{"formula": "wolframite-type nickel molybdate", "xc": "derived from the RPA on the spins' coupling (on r2SCAN+U's orbitals)", "absolute difference in energy between parallel spins and the best other order by the RPA [meV per magnetic atom]": 10}